Computed values

non-crystalline Ga2O3, Ga atom (neighbours O at 1.85, 1.86, 1.87 and 1.96 Å; nearest metal Ga at 3.03 Å; 2.27 Å from the defect) at an O vacancy (charge +1; the missing O was bonded to 3 Ga; nearest metals Ga at 1.7 Å, Ga at 2.3 Å, Ga at 3.1 Å, Ga at 3.3 Å and Ga at 3.6 Å) by LAK on r²SCAN geometries (remark: not checked against measurements; a learned potential made the glass; the isotropic part lacks core polarization; this form is never the stable one in HSE06) => ⁶⁹Ga isotropic HFC constant -34.0 MHz, smallest-magnitude principal value of the ⁶⁹Ga hyperfine tensor -23.7 MHz, ⁶⁹Ga hyperfine principal value (intermediate in magnitude) -38.3 MHz, ⁶⁹Ga hyperfine coupling A_zz (largest-magnitude principal value) -39.9 MHz
gas-phase abstraction MoH2Cp2 + OH → MoHCp2 + H2O by PBE0-D3(BJ)//ωB97X-D3(BJ) (remark: the same calculation in ωB97M-V missed its lab check on transition metals' reaction enthalpies) => H(products) − H(reactants) at 298 K -206.7 kJ mol⁻¹
WF6(cr), crystal of discrete molecules packed in Pnma, primitive cell of 4 f.u. by rev-vdW-DF2 (remark: this method missed its lab check on differences between like compounds; probably too high, as the crystal has no thermal expansion or disorder; the volume may be wrong, to judge by measurements) => sublimation entropy ΔS_sub at 298 K and 1 bar 153 J/(mol K)
methylated a-SiO2 slab modeling SiOCH, bearing 2.8 Si-CH3 groups and 1.4 OH groups per nm², (1-ethyl-1,4-cyclohexadiene)(ethylbenzene)ruthenium adsorbed, simulation cell cross-section 1.45 nm² by transition-state theory on ωB97M-V//r²SCAN+rVV10 (remark: not checked against measurements; one patch of a glass that a learned potential made; the slab may have a lower form) => Arrhenius activation energy E_a,des for desorption of the intact molecule, T = 250 °C 0.90 eV, log10[k_des,mol (s⁻¹)] at 150 °C 7.6, log10[k_des,mol (s⁻¹)] at 250 °C 9.7, log10[k_des,mol (s⁻¹)] at 350 °C 11.1, log10[k_des,mol (s⁻¹)] at 450 °C 12.0
a free-standing (110) film of 4 cation layers cut from α-PbO2-type (Pbcn) GeO2, indexed on a 4.3 × 5.3 × 4.8 Å cell, bare by one-shot HSE06 on r²SCAN+rVV10 orbitals and geometries (remark: this method missed its lab check; the k-mesh can miss a band edge) => ionisation energy from the bulk band edge (mean of both faces) 9.14 eV
gaseous FeBr(CO)2, name: bromodicarbonyliron by ωB97M-V//ωB97X-D3(BJ) (remark: not checked against measurements; spin-contaminated) => negative-ion vertical detachment energy 2.43 eV
gaseous MoSCl2, name: dichlorosulfidomolybdenum by ωB97X-D3(BJ) => net atomic charge of molybdenum in the Hirshfeld scheme 0.56 e, net atomic charge of sulfur in the Hirshfeld scheme -0.15 e, charge on each chlorine atom by Hirshfeld partitioning -0.20 e, Hirshfeld spin on Mo 1.96, Hirshfeld spin on S -0.16, Hirshfeld spin population on each Cl atom 0.10
a free-standing (111) film of 5 cation layers cut from monoclinic (P21/c) HfO2, at +3% biaxial strain, bare by PBEsol on r²SCAN+rVV10 geometries (remark: not checked against measurements) => surface energy (mean of both faces, relative to the equally strained crystal) 1.50 J m⁻², relative energy (unstrained monoclinic P21/c bulk taken as zero) 537.5 meV per cation, E_rel of the parent bulk at equal strain (ref. unstrained bulk m-phase, P21/c) 55.7 meV per cation, absolute electrostatic potential energy difference between the vacuum regions on either side of the slab 0.00 eV